HSEsol run on yttrium aluminum telluride (Y3AlTe6) [R-3] finished: computed smallest direct gap = 1.667 eV